Computed values

When orthorhombic PdZr2Th [No. 63] is calculated with r²SCAN, the modulus of elasticity in shear is 26 GPa and the E is 72 GPa.

When tetragonal In2PdIr [No. 123] is calculated with r²SCAN, the modulus of elasticity in shear is 59 GPa and the E is 158 GPa.

We ran r²SCAN on hexagonal GaN [No. 186] and found that its modulus of elasticity in shear is 47 GPa and its E is 115 GPa. Measurements on GaN (hexagonal, P63mc) find a Young's modulus of 305 GPa (Voigt average of measured single-crystal stiffnesses). Measurements on GaN (wurtzite, P63mc) find a shear modulus of 121 GPa (single crystal, indentation).

When rhombohedral Zn17La2 [No. 166] is calculated with r²SCAN, the modulus of elasticity in shear is 59 GPa and the E is 145 GPa.

When RhIr3O8 [Cmmm] is calculated with r²SCAN, the modulus of elasticity in shear is 108 GPa and the E is 287 GPa.

We ran r²SCAN on orthorhombic ZnLu2BaO5 [No. 62] and found that its modulus of elasticity in shear is 73 GPa and its E is 188 GPa.

We ran r2SCAN+rVV10 on monoclinic PrSb3S6 [No. 11] and found that its modulus of elasticity in shear is 19 GPa and its E is 48 GPa.

We ran r²SCAN on cubic Fe9Ta7Sb8 [No. 216] and found that its modulus of elasticity in shear is 91 GPa and its E is 232 GPa.

We ran r²SCAN on rhombohedral Zr6AlCaN8 [No. 160] and found that its modulus of elasticity in shear is 144 GPa and its E is 356 GPa.

When rutile-type OsO2 is calculated with r²SCAN, the modulus of elasticity in shear is 109 GPa and the E is 293 GPa.

We ran r2SCAN+rVV10 on cubic Mg8Tl2Te9 [No. 221] and found that its modulus of elasticity in shear is 10 GPa and its E is 26 GPa.

When Mn2CoPd [Fm-3m] is calculated with r²SCAN, the modulus of elasticity in shear is 74 GPa and the E is 192 GPa.

When C-type Dy2O3 is calculated with r²SCAN, the modulus of elasticity in shear is 68 GPa and the E is 177 GPa. When it is measured, the shear modulus is 65 GPa (ceramic, 298 K, extrapolated to zero porosity) and the Young's modulus is 170.5 GPa (ceramic, pore-free).

We ran PBEsol on Sc3Zn2Al6Ge [Pmmm] and found that its modulus of elasticity in shear is 68 GPa and its E is 163 GPa.

When tetragonal BeAg2GeS4 [No. 82] is calculated with r²SCAN, the modulus of elasticity in shear is 22 GPa and the E is 60 GPa.

We ran PBEsol on orthorhombic IrLi2H3 [No. 71] and found that its modulus of elasticity in shear is 49 GPa and its E is 122 GPa.

We ran r2SCAN+rVV10 on tetragonal TaAuAg2Te4 [No. 111] and found that its modulus of elasticity in shear is 12 GPa and its E is 32 GPa.

When Zn2CrTa2O8 [P-1] is calculated with r2SCAN+U, the modulus of elasticity in shear is 49 GPa and the E is 131 GPa.

When Na7Sr8Mg9 [P-3m1] is calculated with r²SCAN, the modulus of elasticity in shear is 5 GPa and the E is 15 GPa.

When cubic In2BeS4 [No. 227] is calculated with r2SCAN+rVV10, the modulus of elasticity in shear is 42 GPa and the E is 108 GPa.

When orthorhombic NbYB4 [No. 55] is calculated with r²SCAN, the modulus of elasticity in shear is 179 GPa and the E is 418 GPa.

When orthorhombic CoO2H [No. 62] is calculated with r2SCAN+rVV10, the modulus of elasticity in shear is 62 GPa and the E is 162 GPa.

When ZrSe3 [P21/m] is calculated with r2SCAN+rVV10, the modulus of elasticity in shear is 23 GPa and the E is 56 GPa.

When tetragonal CdHgTe2 [No. 122] is calculated with r²SCAN, the modulus of elasticity in shear is 14 GPa and the E is 37 GPa.